Calculated properties

HSE06 gives Pt_Ga in zinc-blende GaAs (charge -2, spin 1/2, about Cs symmetry, nucleus: As with 4 Ga at 2.45 to 2.47 Å, 6.1 Å from the atom with the most spin, mean of 2 alike) (remark: the isotropic part lacks core polarization; in a test radical the isotropic part was over 25% off the all-electron value) a principal HFCC A(⁷⁵As), smallest in magnitude of 39.5 MHz, a ⁷⁵As principal hyperfine coupling constant of intermediate magnitude of 40.2 MHz and a ⁷⁵As hyperfine principal component Azz (largest in magnitude) of 63.0 MHz.

HSE06 on r2SCAN geometries gives 4H-SiC (P63mc) doped with vanadium to 1.3×10²¹ cm⁻³ (2.78% of the silicon sites) (periodic array of neutral dopants, site beside 4 C (quasi-cubic), at the undoped r2SCAN lattice, site symmetry m, no spin-orbit coupling) (remark: not checked against measurements; another form is close in energy, and other methods may prefer it; one dopant per cell can't show mixed charge states) a number of free carriers per dopant atom in the host bands of 0.00.